Calculated properties

formula & functional & interfacial energy γ [J m⁻²] \\
\hline
Si(001) contacted by CaBi$_2$ & r²SCAN & 0.41 \\
H-terminated diamond(001) contacted by Nb$_4$N$_5$ & r²SCAN & 1.60 \\
ZnTe(001) contacted by HfC & r²SCAN & 0.85 \\
Ga$_2$AsSb(110) contacted by Ti$_2$AlC & r²SCAN & -0.17 \\